- non-crystalline ZrO₂, one Ne atom, energetically preferred site in one glass model, centered 2.28 Å from the nearest atom of the unperturbed network, closest approach Ne–O at 2.48 Å, guest at rest: r2SCAN+rVV10 (remark: a learned potential made the glass) harmonic wavenumber of the guest with the glass held still (highest mode) 210 cm-1, harmonic wavenumber of the guest with the glass held still (2nd highest mode) 160 cm-1, harmonic wavenumber of the guest with the glass held still (3rd highest mode) 150 cm-1